DFT results

[PBE+D3(BJ)] NbMoS4 [P-6m2], biaxially strained by +3% in the (0001) plane: lattice constant a = 3.323 Å, lattice constant c = 11.89 Å, density = 4.633 g/cm³, mean distance to the nearest neighbour = 2.456 Å, shortest distance from Mo to its first shell of neighbours = 2.441 Å, longest distance from Mo to its first shell of neighbours = 2.441 Å
[DFT (PBEsol)] ScAlN2 [P-3m1], biaxially strained by +1.5% in the (0001) plane: lattice constant a = 3.067 Å, lattice constant c = 14.73 Å, density = 4.149 g/cm³, mean distance to the nearest neighbour = 2.144 Å, shortest distance from N to its first shell of neighbours = 2.095 Å, longest distance from N to its first shell of neighbours = 2.204 Å
[DFT (PBEsol)] SrAgNiAs2 [I-4m2], biaxially strained by +2% in the (001) plane: lattice constant a = 4.340 Å, lattice constant c = 10.34 Å, density = 6.894 g/cm³, mean distance to the nearest neighbour = 2.688 Å, shortest distance from Sr to its first shell of neighbours = 3.327 Å, longest distance from Sr to its first shell of neighbours = 3.374 Å
[PBE+D3(BJ)] Al4C2Sn [R3m]: lattice constant a = 3.234 Å, lattice constant c = 35.13 Å, density = 3.924 g/cm³, mean distance to the nearest neighbour = 2.142 Å, shortest distance from C to its first shell of neighbours = 1.887 Å, longest distance from C to its first shell of neighbours = 2.148 Å
[r2SCAN meta-GGA] Na2HgI4 [I-4], biaxially strained by -1% in the (001) plane: lattice constant a = 6.731 Å, lattice constant c = 13.54 Å, density = 4.084 g/cm³, mean distance to the nearest neighbour = 2.905 Å, shortest distance from Na to its first shell of neighbours = 3.062 Å, longest distance from Na to its first shell of neighbours = 3.072 Å
[DFT (PBEsol)] hollandite RbRu4O8: lattice constant a = 9.867 Å, lattice constant c = 3.145 Å, density = 6.701 g/cm³, mean distance to the nearest neighbour = 2.025 Å, shortest distance from Ru to its first shell of neighbours = 1.918 Å, longest distance from Ru to its first shell of neighbours = 2.037 Å
[DFT (PBE)] Fe3P2O10 [C2/m], under uniaxial strain of -1% in the [100] direction: lattice constant a = 13.49 Å, lattice constant b = 5.258 Å, lattice constant c = 5.183 Å, density = 3.743 g/cm³, mean distance to the nearest neighbour = 1.655 Å, shortest distance from Fe to its first shell of neighbours = 1.864 Å
[DFT (PBEsol)] WIr3O8 [C2/m], biaxially strained by +0.75% in the (100) plane: lattice constant a = 9.022 Å, lattice constant b = 6.318 Å, lattice constant c = 4.552 Å, density = 11.37 g/cm³, mean distance to the nearest neighbour = 1.962 Å, shortest distance from O to its first shell of neighbours = 1.950 Å
[DFT (PBE)] chromium diantimonide [Fdd2]: lattice constant a = 12.04 Å, lattice constant b = 13.83 Å, lattice constant c = 6.647 Å, density = 7.093 g/cm³, mean distance to the nearest neighbour = 2.699 Å, shortest distance from Sb to its first shell of neighbours = 2.699 Å; vs measured: CrSb2 (loellingite, Pnnm): density 7.25 g/cm³ (80 K)
[DFT (PBE)] Ho3Ru6Co2B6 [Fmmm]: lattice constant a = 5.326 Å, lattice constant b = 9.632 Å, lattice constant c = 17.04 Å
[DFT (PBEsol)] Cu6TaNbTe8 [P-42m], +0.8% biaxial strain in the (110) plane: lattice constant a = 5.869 Å, lattice constant c = 11.81 Å, density = 6.842 g/cm³, mean distance to the nearest neighbour = 2.587 Å, shortest distance from Nb to its first shell of neighbours = 2.642 Å, longest distance from Nb to its first shell of neighbours = 2.958 Å
[DFT (PBEsol)] ZrTa2 [I4/mmm], under uniaxial strain of -3% in the [001] direction: lattice constant a = 3.385 Å, lattice constant c = 9.948 Å, density = 13.20 g/cm³, mean distance to the nearest neighbour = 2.842 Å, shortest distance from Ta to its first shell of neighbours = 2.768 Å, longest distance from Ta to its first shell of neighbours = 3.385 Å
[DFT (PBEsol)] W2HfSnS8 [C2/m]: lattice constant a = 11.93 Å, lattice constant b = 6.583 Å, lattice constant c = 7.550 Å, density = 6.120 g/cm³, mean distance to the nearest neighbour = 2.430 Å, β of the conventional cell = 122.5 °
[DFT (PBEsol)] SnGe5 [P21]: lattice constant a = 6.008 Å, lattice constant b = 6.077 Å, lattice constant c = 7.210 Å, density = 6.079 g/cm³, mean distance to the nearest neighbour = 2.510 Å, β of the conventional cell = 90.30 °
[DFT (PBE)] IrPtSi2 [P21/m], -1% biaxial strain in the (010) plane: lattice constant a = 5.418 Å, lattice constant b = 3.615 Å, lattice constant c = 6.034 Å, density = 12.46 g/cm³, mean distance to the nearest neighbour = 2.417 Å, shortest distance from Ir to its first shell of neighbours = 2.402 Å
[rev-vdW-DF2] SnGeO2 [Cm]: lattice constant a = 4.949 Å, lattice constant b = 4.592 Å, lattice constant c = 11.67 Å, density = 5.598 g/cm³, mean distance to the nearest neighbour = 2.054 Å, β of the conventional cell = 91.50 °
[PBE+D3(BJ)] NbWSe4 [P-3m1]: lattice constant a = 3.348 Å, lattice constant c = 25.36 Å, density = 7.996 g/cm³, mean distance to the nearest neighbour = 2.564 Å
[DFT (PBEsol)] V2SeS [C2/m]: lattice constant a = 13.48 Å, lattice constant b = 3.211 Å, lattice constant c = 5.699 Å, density = 6.303 g/cm³, mean distance to the nearest neighbour = 2.357 Å, β of the conventional cell = 114.5 °
[DFT (PBEsol)] TaV2NbSi4 [Pmmm], at 4 GPa: lattice constant a = 3.359 Å, lattice constant b = 4.356 Å, lattice constant c = 7.535 Å, density = 7.352 g/cm³, mean distance to the nearest neighbour = 2.523 Å, shortest distance from Si to its first shell of neighbours = 2.520 Å
[DFT (PBEsol)] PbSi2C3 [P63mc], biaxially strained by +3% in the (11-20) plane: lattice constant a = 3.341 Å, lattice constant c = 16.87 Å, density = 6.225 g/cm³, mean distance to the nearest neighbour = 1.959 Å, shortest distance from Si to its first shell of neighbours = 1.872 Å, longest distance from Si to its first shell of neighbours = 2.046 Å
[DFT (PBEsol)] WSSe, ultrathin sheet, in-plane uniaxial ε = +3%, ⊥ shortest lattice translation: lattice constant a = 3.193 Å, lattice constant b = 5.717 Å, mean distance to the nearest neighbour = 2.445 Å, height between the outermost atoms = 3.345 Å, shortest distance from Se to its first shell of neighbours = 2.522 Å, longest distance from Se to its first shell of neighbours = 2.553 Å
[r²SCAN+D3(BJ)] In8TeSSe6 [Cm], biaxially strained by +1.6% in the (100) plane: lattice constant a = 34.30 Å, lattice constant b = 4.106 Å, lattice constant c = 7.100 Å, density = 5.267 g/cm³, mean distance to the nearest neighbour = 2.651 Å, shortest distance from In to its first shell of neighbours = 2.565 Å
[rev-vdW-DF2] AlB3N4 [Pmm2], at 1 GPa: lattice constant a = 2.643 Å, lattice constant b = 6.220 Å, lattice constant c = 4.714 Å, density = 2.474 g/cm³, mean distance to the nearest neighbour = 1.502 Å, shortest distance from N to its first shell of neighbours = 1.367 Å
[DFT (PBEsol)] Lu2Pt8GaSb [R3m]: lattice constant a = 5.287 Å, lattice constant c = 26.19 Å, density = 16.52 g/cm³, mean distance to the nearest neighbour = 2.724 Å